Computed values

| Compound | System | Functional | Remark | NQCC C_Q for ¹⁷O [MHz] |
|---|---|---|---|---|
| a-InGaZnO4 at a low density of 5.24 g/cm³ | O atom (bonded to 1 In and 2 Ga at 1.87 to 2.20 Å), pristine structure from quench run 8 | r2SCAN with semicore states | such values missed their lab check; a learned potential made the glass | 6.37 |